Simulation summary

Ru(0001) (clean), band of the W-C stretch of C bonded to O and W (mixed with the skeletal bend at C bonded to O and Ru; 2 modes per cell) at the reacting site after the step W(CO)5* → W(CO)4* + CO* (earlier: W(CO)6 dissociates at its bond to CO), cell covering 1.0 square nanometres | r2SCAN+rVV10 (remark: not checked against measurements; the product may have lower forms) | infrared intensity (per cell, field normal to the surface): 4.9 km/mol
a single Rh adatom on bare hexagonal La2O3(0001), unreacted with the surface | GGA-PBEsol (remark: the same calculation in r2SCAN+rVV10 missed its lab check) | binding energy against the free atom (positive if bound): 3.11 eV
carbon interstitial (C_i) in the vicinity of the Al₂O₃–4H-SiC(0001) interface, 0.6 Å past interface 2 into amorphous Al₂O₃ on the 4H-SiC(0001̄) C face, bonds to 1 C and 1 O when charged +2, to 1 Al, 1 C and 1 O when charged -4 | HSE06 hybrid DFT (remark: one site in one model) | net spin moment (charge state -1): 1 μB | length of the C atom's shortest bond, to O (charge state -1): 1.334 Å | intrinsic atomic orbital (IAO) charge of the C atom (charge state -1): 0.31 e | largest Hirshfeld spin of one atom, on C (charge state -1): 0.50 μB
unmodified silver (111), ordered monolayer of the carboxylic acid C13H23F3O2 (R-COOH → RCOO* + ½ H2, R = 12,12,12-trifluorododecyl), molecular coverage 3.47 nm⁻², 1 per periodic cell | rev-vdW-DF2 | number of gauche bonds in the tails: 0 per cell | mean number of bonds to the surface: 3 per molecule | mean bond length from the molecule's O to the surface's Ag: 2.38 Å
cation-codoped polar orthorhombic Hf₀.₅Zr₀.₅O₂ containing Y (6.25% of cation sites) and Ta (6.25% of cation sites), film orientation (001), biaxial strain -2%, one Hf₁₄Zr₁₄Y₂Ta₂O₆₄ SQS, switching path: uniform, polar ↔ spacer layer swap | r2SCAN meta-GGA (remark: not checked against measurements) | switching barrier: 56.2 meV per formula unit | energy of the reversed state relative to the start, with the dopants left in place: -2.4 meV per formula unit | spontaneous polarization (half the charge switched along c): 57.9 μC/cm²
Ir(C5H7O2)3 adsorbed on Al-modified Ir(211) (4.4 Al adatoms per nm²), 1.82 nm² cell, acac: acetylacetonate | rev-vdW-DF2 | longest C-O bond length within the adsorbate: 1.45 Å
InP (space group F4̄3m, No. 216), Ti on In's site at the P core of the 30° Shockley partial, Burgers vector 1/6⟨112⟩, line along ⟨110⟩, glide plane (111), core structure: glide set, with its core atoms paired along the line, one defect per 16.7 Å of line | r2SCAN meta-GGA | distance from Ti to its nearest atom (at the core, charge 0): 2.47 Å | Löwdin charge of Ti (at the core, charge 0): 0.95 e | Hirshfeld moment of Ti (at the core, charge 0): 0.89 μB | distance of its best site from the core's centre (charge 0): 2.4 Å | excess Voronoi volume of its best site in the clean core (charge 0): 9.2 %
Au (space group Fm3̄m, No. 225), vacancy-mediated migration of Sb, replacing gold, with a gold-site vacancy as its partner | r2SCAN meta-GGA | Bader charge of Sb (at the transition state): 0.69 e | magnetic moment of Sb (at the transition state): 0 μB | relaxation volume (at the transition state): 3.0 Å³ | shortest Sb-Au distance (at the transition state): 2.66 Å
gas-phase dissociation Ta(OMe)3 → Ta(OMe)2 + OCH3 | CCSD(T)//ωB97X-D3(BJ) (remark: not checked against measurements; a ground state's spin is unsure) | bond dissociation energy at 0 K: 4.86 eV
gaseous GeMe(OH)3, name: trihydroxy(methyl)germane | binary-encounter-Bethe (BEB) theory on G0W0 levels//ωB97X-D3(BJ) (remark: this method missed its lab check) | peak total electron-impact ionization cross section: 12.0 Å²
t-HfO₂:Lu (P42/nmc) with 6.25% Lu on the cation sublattice and 1.56% charge-compensating V_O on the O sublattice, lattice-matched to the polar phase's (111) plane under -2% biaxial strain, own minimum-energy orientation, cation disorder from a single Hf₃₀Lu₂O₆₃ SQS | r2SCAN+rVV10 (remark: not checked against measurements; the tetragonal cell is distorted, and is tetragonal only on average) | mean optical permittivity: 4.65
β-Si₃N₄(0001) covered with NH₂ (6.0 nm⁻²) and NH (6.0 nm⁻²), gain peak (mostly the free N-H stretch of hydrogen-bonded NH2 bonded to Hf and Si) in the infrared difference spectrum (after less before, reacting groups only, field normal to the surface, 20 cm-1 line width) of the step N-HfCl2(NH2)* + NH3 → N-HfCl(NH2)2* + HCl (earlier: HfCl4 binds at N-H and loses Cl as HCl, then NH3 replaces the grafted group's Cl with NH2, releasing HCl), cell covering 1.5 square nanometres | r2SCAN+rVV10 (remark: such values missed their lab check in r2SCAN+rVV10; the product may have lower forms) | harmonic wavenumber: 3465 cm-1
a free-standing (0001) film of 7 cation layers cut from wurtzite (P63mc) ZnO, 2×2 cell, with 2 × (OH⁻ added on the positive face and H⁺ added on the negative face) per 36 Å² cell | r2SCAN+rVV10 (remark: not checked against measurements) | mean cation Bader charge in cation layer 7 (counted from the polarization's positive face): 1.27 e
a-InGaZnO (In:Ga:Zn = 4:1:1), Ga atom (neighbours O at 1.84, 1.85 and 1.87 Å; H at 1.59 Å; nearest metal Ga at 3.27 Å; 1.59 Å from the defect) at an O vacancy holding one H (charge +1; as H on metal; the missing O was bonded to 2 In and 1 Ga; nearest metals Ga at 1.7 Å, In at 2.4 Å, In at 2.6 Å, In at 3.3 Å and In at 3.6 Å) | r2SCAN meta-GGA (remark: not checked against measurements; a learned potential made the glass; without the cell's charged background, about 0.2 eV higher per unit of positive charge; with the core hole its sign may differ) | initial-state Ga 1s binding-energy shift (relative to its element's mean in the defect-free film): 0.22 eV | initial-state Ga 1s binding-energy shift (relative to the same atom without the defect): 0.44 eV
gallium zinc oxide (amorphous, 5 Ga per 1 Zn), O atom (bonded to 2 Ga and 1 Zn; 2.88 Å from the defect) at an O vacancy (charge 0; the missing O was bonded to 3 Ga; nearest metals Ga at 1.5 Å, Ga at 1.7 Å, Ga at 2.9 Å, Ga at 3.0 Å and Zn at 3.5 Å) | HSE06 on r2SCAN geometries (remark: such values missed their lab check; a learned potential made the glass) | quadrupole coupling C_Q of ¹⁷O: 5.24 MHz
F_i defect in amorphous In-Ga-Zn oxide, cation ratio In:Ga:Zn = 3:1:2, site where it relaxes to a fluoride ion in the -1 charge state, d(F–In) = 2.27, 2.28, 2.44 Å, EF = EC, μ_F = ½E(F₂) | HSE06 hybrid DFT (remark: a learned potential made the glass; not checked against measurements; one site in one model; includes a lasting rearrangement of the glass) | formation energy (charge -1): -2.80 eV
monoclinic ZrO₂ (space group P2₁/c, No. 14), F_{O}–Ti_{Zr} pair, ground-state structure at each charge state q | DD-r2SCAN (remark: the supercell may bias an open shell's anisotropy; not checked against measurements) | slope of the formation energy with tensile biaxial strain in the (001) plane (charge -1, Fermi level at the valence band top): -55 meV/% | slope of the formation energy with tensile strain under uniaxial stress along [100] (charge -1, Fermi level at the valence band top): -55 meV/%
single yttrium atom on the (110) face of rhodium | GGA-PBEsol | energy change on exchange with a surface atom: -0.014 eV
parallel bilayer of CdI2-type ZnBr2 on GaSe midway between AbbA BcA and AbbA CaB stacking, sites labeled bottom to top, uppercase for anions and lowercase for cations, strained to the same lattice parameter | HSE06-D3(BJ) on r2SCAN+rVV10 geometries (remark: not checked against measurements) | electrostatic potential step (vacuum above minus below): 62.7 mV
reaction Sc(acac)3* → Sc(acac)2* + acac* on Al/Sc-terminated Al3Sc(111) precovered with 4.9 CH3 per nm², 2.03 nm² cell, acac: acetylacetonate | harmonic transition-state theory on RPBE//rev-vdW-DF2 (remark: DFT didn't follow the whole path; may be too fast, as any rise to the separated fragments isn't counted) | log10 of the reaction probability per collision from the gas (300 °C, if the layer doesn't block it): -42.0
vacant O site near the junction of SiO₂ with the (111) surface of Si, layer: amorphous SiO₂, distance from interface 1: 2.4 Å, bonded atoms: 2 Si | HSE06 hybrid DFT (remark: one site in one model; the carrier is trapped on other atoms nearby; its rebonding leaves an atom further out short of a bond) | net spin moment (charge state +1): 1 μB | shortest distance across the vacancy, Si-Si (charge state +1): 5.38 Å | largest Hirshfeld spin of one atom, on Si (charge state +1): 0.55 μB
t-HfO₂:La (P42/nmc) with 6.25% La on the cation sublattice and 1.56% charge-compensating V_O on the O sublattice, lattice-matched to the polar phase's (111) plane under +3% biaxial strain, own minimum-energy orientation, cation disorder from a single Hf₃₀La₂O₆₃ SQS | DFT-LDA (remark: not checked against measurements; the tetragonal cell is distorted, and is tetragonal only on average) | mean optical permittivity: 5.08
amorphous In-Ga oxide (In:Ga = 3:1), In atom (neighbours O at 2.05, 2.13, 2.21 and 2.33 Å; H at 1.79 Å; nearest metal In at 3.14 Å; 1.79 Å from the defect) at interstitial H (charge -1; as H on metal; nearest metals In at 1.8 Å, Ga at 2.1 Å, In at 2.7 Å, In at 2.9 Å and In at 3.3 Å) | HSE06 ΔSCF on r2SCAN geometries (remark: not checked against measurements; a learned potential made the glass; usually not the lowest form at this charge; without the cell's charged background, about 0.2 eV higher per unit of positive charge) | core-level In 3d binding-energy shift (relative to its element's mean in the defect-free film): -0.23 eV
C-type Sc₂O₃, V_{Sc}, 6-fold O-coordinated Sc site, mean distance 2.12 Å, total magnetic moment 0 μB for q = -1 and 1 μB for q = -2, metastable configuration for q = -2 | DD-r2SCAN (remark: one charge is never the lowest (negative U)) | transition level above valence band (-1/-2): 2.26 eV | transition level below conduction band (-1/-2): 4.45 eV